DFT results

Compound; Symmetry; System; Method; Result
Zr4ZnGa; No. 124; neutral vacancy on the Zr sublattice, 24-atom cell; r²SCAN; density of states within about 0.4 eV of the Fermi energy 1.024 states/eV per atom
TaW2Mo8; No. 12; -; r²SCAN; formation enthalpy -0.1 eV per atom